Simulation summary

| crystal | case | theory | remark | result |
|---|---|---|---|---|
| freestanding (001)-oriented Hf0.5Zr0.5O2 thin film 6 cation layers thick, cut from the ferroelectric orthorhombic Pca2_1 phase | polar axis c, Hf and Zr in alternate planes, 1×2 cell, with 2 × (OH⁻ added on the positive face and H⁺ added on the negative face), doped with 2 Gd for Hf and 1 O vacancy per 53 Å² cell, dopants in the middle layers | r2SCAN+rVV10 | not checked against measurements; the doped film is only metastable; sensitive to the arrangement of H; the k-mesh can miss a band edge; 4f levels left out | ionisation energy of the positively polarised face 6.84 eV; ionization energy of the negative polar surface 5.67 eV; electron affinity χ of the positively poled surface 2.83 eV; electron affinity (EA) on the face with negative polarisation charge 1.67 eV; calculated energy band gap (counting any surface states) 4.0 eV |
| an intermediate of the gas-phase ligand exchange Rh(CH2CHCH2)3 + AlCl3 → Rh(CH2CHCH2)2Cl + Al(CH2CHCH2)Cl2 | singlet, with both the old and the new bonds | r2SCAN-D4//ωB97X-D3(BJ) | not checked against measurements | relative enthalpy ΔH at 298 K (isolated reactants taken as zero) -93.8 kJ/mol |